Computed values

compound	symmetry	method	remark	result
Mo2Cr	Cmcm	DFT (r2SCAN)	-	equilibrium crystal shape (ECS) elongation 1.01; equilibrium morphology flatness 1.02; ⟨γ⟩_Wulff 2.92 J/m^2; ΔE<sub>f</sub> (5 nm particle) 0.472 eV per atom; equilibrium crystal shape (ECS) sphericity Ψ 0.96
Ba4YCuW2O12	P4/mmm	DFT (r2SCAN)	with most of the surface rearranged	equilibrium crystal shape (ECS) elongation 1.09; equilibrium morphology flatness 1; ⟨γ⟩_Wulff 0.99 J/m^2; ΔE<sub>f</sub> (5 nm particle) -2.749 eV per atom; equilibrium crystal shape (ECS) sphericity Ψ 0.96
monoclinic copper(II) tetracyanidoborate	C2/m, monoclinic	r2SCAN+rVV10	-	equilibrium crystal shape (ECS) elongation 1.23; equilibrium morphology flatness 1.33; fraction of the Wulff shape covered by the predominant {hkl} family 52 %; ⟨γ⟩_Wulff 0.25 J/m^2; ΔE<sub>f</sub> (5 nm particle) 0.354 eV per atom; equilibrium crystal shape (ECS) sphericity Ψ 0.84
orthorhombic Hg<sub>2</sub>CdTeSe<sub>2</sub>	Cmc2<sub>1</sub>, orthorhombic	r2SCAN+rVV10	-	equilibrium crystal shape (ECS) elongation 1.42; equilibrium morphology flatness 1.05; fraction of the Wulff shape covered by the predominant {hkl} family 26 %; ⟨γ⟩_Wulff 0.312 J/m^2; ΔE<sub>f</sub> (5 nm particle) -0.258 eV per atom; equilibrium crystal shape (ECS) sphericity Ψ 0.91
tetragonal ordered Mg<sub>0.5</sub>Hg<sub>0.5</sub>SiP<sub>2</sub>	I-4, tetragonal	r2SCAN+rVV10	-	equilibrium crystal shape (ECS) elongation 1.01; equilibrium morphology flatness 1; fraction of the Wulff shape covered by the predominant {hkl} family 46 %; ⟨γ⟩_Wulff 1.00 J/m^2; ΔE<sub>f</sub> (5 nm particle) -0.158 eV per atom; equilibrium crystal shape (ECS) sphericity Ψ 0.946
hexagonal Sc<sub>2</sub>GaTe	P6<sub>3</sub>/mmc, hexagonal	r2SCAN+rVV10	with most of the surface rearranged	equilibrium crystal shape (ECS) elongation 1.94; equilibrium morphology flatness 1; fraction of the Wulff shape covered by the predominant {hkl} family 49 %; ⟨γ⟩_Wulff 0.70 J/m^2; ΔE<sub>f</sub> (5 nm particle) -0.719 eV per atom; equilibrium crystal shape (ECS) sphericity Ψ 0.89
tetragonal CaEu<sub>2</sub>Zn	P4/mmm, tetragonal	r2SCAN+rVV10	-	equilibrium crystal shape (ECS) elongation 1; equilibrium morphology flatness 1.19; ⟨γ⟩_Wulff 0.709 J/m^2; ΔE<sub>f</sub> (5 nm particle) 0.038 eV per atom; equilibrium crystal shape (ECS) sphericity Ψ 0.95
orthorhombic Ga<sub>5</sub>As<sub>3</sub>Te<sub>3</sub>	Pmm2, orthorhombic	r2SCAN+rVV10	-	equilibrium crystal shape (ECS) elongation 1.04; equilibrium morphology flatness 1.08; fraction of the Wulff shape covered by the predominant {hkl} family 43 %; ⟨γ⟩_Wulff 0.62 J/m^2; ΔE<sub>f</sub> (5 nm particle) -0.265 eV per atom; equilibrium crystal shape (ECS) sphericity Ψ 0.926
orthorhombic Zr<sub>2</sub>Rh<sub>3</sub>Pd<sub>3</sub>	Pmmm, orthorhombic	DFT (r2SCAN)	-	equilibrium crystal shape (ECS) elongation 1; equilibrium morphology flatness 1.04; fraction of the Wulff shape covered by the predominant {hkl} family 33 %; ⟨γ⟩_Wulff 2.151 J/m^2; ΔE<sub>f</sub> (5 nm particle) -0.495 eV per atom; equilibrium crystal shape (ECS) sphericity Ψ 0.96
orthorhombic ZrNbC	Pnma, orthorhombic	DFT (r2SCAN)	-	equilibrium crystal shape (ECS) elongation 1.05; equilibrium morphology flatness 1.098; fraction of the Wulff shape covered by the predominant {hkl} family 31 %; ⟨γ⟩_Wulff 2.32 J/m^2; ΔE<sub>f</sub> (5 nm particle) -0.326 eV per atom; equilibrium crystal shape (ECS) sphericity Ψ 0.95
tetragonal InSn<sub>2</sub>Bi	I-42d, tetragonal	r2SCAN+rVV10	-	equilibrium crystal shape (ECS) elongation 1; equilibrium morphology flatness 1.04; ⟨γ⟩_Wulff 0.511 J/m^2; ΔE<sub>f</sub> (5 nm particle) 0.231 eV per atom; equilibrium crystal shape (ECS) sphericity Ψ 0.94
orthorhombic Sc<sub>4</sub>As<sub>3</sub>S	Cmmm, orthorhombic	DFT (r2SCAN)	-	equilibrium crystal shape (ECS) elongation 1.06; equilibrium morphology flatness 1.001; fraction of the Wulff shape covered by the predominant {hkl} family 68 %; ⟨γ⟩_Wulff 0.70 J/m^2; ΔE<sub>f</sub> (5 nm particle) -1.621 eV per atom; equilibrium crystal shape (ECS) sphericity Ψ 0.81
rhombohedral Ca<sub>2</sub>Hf<sub>7</sub>O<sub>16</sub>	R-3, rhombohedral	r2SCAN+rVV10	-	equilibrium crystal shape (ECS) elongation 1.17; equilibrium morphology flatness 1; fraction of the Wulff shape covered by the predominant {hkl} family 77 %; ⟨γ⟩_Wulff 1.344 J/m^2; ΔE<sub>f</sub> (5 nm particle) -3.656 eV per atom; equilibrium crystal shape (ECS) sphericity Ψ 0.86
orthorhombic YNiHg	Cmcm, orthorhombic	DFT (r2SCAN)	-	equilibrium crystal shape (ECS) elongation 1.06; equilibrium morphology flatness 1.06; fraction of the Wulff shape covered by the predominant {hkl} family 42 %; ⟨γ⟩_Wulff 1.06 J/m^2; ΔE<sub>f</sub> (5 nm particle) -0.299 eV per atom; equilibrium crystal shape (ECS) sphericity Ψ 0.92
monoclinic indium orthoniobate	P2/c, monoclinic	DFT (r2SCAN)	-	equilibrium crystal shape (ECS) elongation 1.3; equilibrium morphology flatness 1.16; fraction of the Wulff shape covered by the predominant {hkl} family 36 %; ⟨γ⟩_Wulff 1.08 J/m^2; ΔE<sub>f</sub> (5 nm particle) -2.410 eV per atom; equilibrium crystal shape (ECS) sphericity Ψ 0.907
orthorhombic Y<sub>4</sub>C<sub>5</sub>	Pbam, orthorhombic	r2SCAN+rVV10	-	equilibrium crystal shape (ECS) elongation 1.12; equilibrium morphology flatness 1.28; fraction of the Wulff shape covered by the predominant {hkl} family 36 %; ⟨γ⟩_Wulff 1.40 J/m^2; ΔE<sub>f</sub> (5 nm particle) -0.309 eV per atom; equilibrium crystal shape (ECS) sphericity Ψ 0.92